DFT results

Formula, Space group, System, Functional, Density of states within about 0.4 eV of the Fermi level [states/eV per atom]
Hf3Zr3CN5, Pmm2, "neutral Hf vacancy (site 2 of 3), 24-atom cell", BEEF-vdW, 0.257
Hf2ZrC2N, P3m1, "Mo substituting for Hf (next to 3 C and 3 N), 1 in 8", r2SCAN, 0.243
Mg3Rh3In, R-3m, "neutral Rh-on-Mg antisite, 28-atom cell", PBEsol, 0.472
tetragonal LaTaGe, #129, "Ga at the Ge position, 1 of 8 replaced", HSE06, 0.589